First-principles data

Q: What does r2SCAN meta-GGA give for a (201) slab of yttrium disulfide (C2/m, #12)?
A: The ionisation energy is 6.21 eV.

Task: estimate the r2SCAN meta-GGA result for a (111) slab of rubidium lithium yttrium iodide (Rb₂LiYI₆) (Fm3̄m, #225).
Answer: ionisation energy 5.88 eV

Task: estimate the r2SCAN+rVV10 result for a (001) slab of GaAsTe (Pnma, #62).
Answer: ionisation energy 5.25 eV

Task: estimate the r2SCAN+rVV10 result for a (110) slab of cubic perovskite barium cerate.
Answer: ionisation energy 5.15 eV

Task: estimate the r2SCAN meta-GGA result for a (0001) slab of sodium scandium sulfide (NaScS₂) (P6₃/mmc, #194).
Answer: ionisation energy 2.66 eV

Q: What does r2SCAN+rVV10 give for the (110) surface of β-Zn2V2O7 (C2/m)?
A: The ionisation energy is 7.70 eV.

Q: What does r2SCAN meta-GGA give for a (0001) slab of alpha-strontium phosphate (R3̄m, #166)?
A: The ionisation energy is 4.60 eV.

Q: What does r2SCAN+rVV10 give for a (110) slab of silver cadmium aluminum sulfide (AgCd₂AlS₄) (Pmn2₁, #31)?
A: The ionisation energy is 6.20 eV.

Q: What does r2SCAN meta-GGA give for a (110) slab of lanthanum(III) molybdate (C2/c, #15)?
A: The ionisation energy is 8.29 eV.

Task: estimate the r2SCAN meta-GGA result for a (201̄) slab of Zr₂ON₂ (C2/m, #12).
Answer: ionisation energy 6.14 eV

Task: estimate the r2SCAN meta-GGA result for the (001) surface of Cu2CdGeTe4 (I-42m).
Answer: ionisation energy 4.81 eV

Task: estimate the r2SCAN+U+rVV10 result for the (10-2) surface of Na2CuF4 (P21/c).
Answer: ionisation energy 6.28 eV

Task: estimate the r2SCAN+rVV10 result for the (100) surface of N2SeS2O2 (C2/c).
Answer: ionisation energy 5.90 eV

Task: estimate the r2SCAN meta-GGA result for a (332̄) slab of barium mercury cadmium oxide (BaHg₁₂Cd₁₁O₂₄) (C2/m, #12).
Answer: ionisation energy 5.18 eV

Q: What does r2SCAN+rVV10 give for a (001) slab of tarapacaite (potassium chromate) (nonmagnetic calculation)?
A: The ionisation energy is 5.67 eV.

Task: estimate the r2SCAN+rVV10 result for a (012) slab of barytocalcite Ba₀.₅Ca₀.₅CO₃.
Answer: ionisation energy 5.87 eV

Q: What does r2SCAN+rVV10 give for a (001) slab of β-thallium tellurite?
A: The ionisation energy is 5.14 eV.

Task: estimate the r2SCAN+rVV10 result for a (001) slab of barium copper bromide (BaCuBr₃) (Pnma, #62).
Answer: ionisation energy 5.76 eV

Q: What does r2SCAN meta-GGA give for a (0001) slab of KPbIO₆ (P312, #149)?
A: The ionisation energy is 5.66 eV.

Task: estimate the r2SCAN meta-GGA result for a (112̄0) slab of ordered ZnTe₀.₂Se₀.₈ (R3m, #160).
Answer: ionisation energy 5.68 eV

Task: estimate the r2SCAN+rVV10 result for a (100) slab of Hg₂CdTe₂Se (Cmc2₁, #36).
Answer: ionisation energy 5.45 eV

Q: What does r2SCAN+rVV10 give for a (100) slab of K₂GeSe₄ (P2₁/c, #14)?
A: The ionisation energy is 5.07 eV.

Task: estimate the r2SCAN+rVV10 result for the (110) surface of CdSbP (Pna21).
Answer: ionisation energy 4.61 eV

Q: What does r2SCAN+rVV10 give for a (0001) slab of lead lanthanum bromide (PbLa₂Br₂) (P3̄m1, #164)?
A: The ionisation energy is 4.27 eV.

Task: estimate the r2SCAN meta-GGA result for a (010) slab of calcium manganese gallium oxide (Ca₂MnGaO₅) (Ima2, #46).
Answer: ionisation energy 4.75 eV

Q: What does r2SCAN meta-GGA give for the (101) surface of BaSe2S (P-421m)?
A: The ionisation energy is 4.73 eV.

Q: What does r2SCAN+rVV10 give for a (100) slab of pyrite-type ruthenium disulfide (Pa3̄, #205)?
A: The ionisation energy is 5.22 eV.

Q: What does r2SCAN+rVV10 give for a (011̄2) slab of scandium carbodiimide (R3̄c, #167)?
A: The ionisation energy is 6.62 eV.

Task: estimate the r2SCAN meta-GGA result for a (11̄0) slab of gadolinium copper oxide (Gd₃CuO₆) (P1̄, #2).
Answer: ionisation energy 5.83 eV

Task: estimate the r2SCAN+rVV10 result for a (100) slab of PbGeS₂ (P2₁/m, #11).
Answer: ionisation energy 4.17 eV

Task: estimate the r2SCAN meta-GGA result for the (100) surface of Ca3NCl3 (I4132).
Answer: ionisation energy 4.60 eV

Q: What does r2SCAN meta-GGA give for a (101̄4) slab of lithium titanium oxide (Li₂Ti₄O₉) (P3̄c1, #165)?
A: The ionisation energy is 7.50 eV.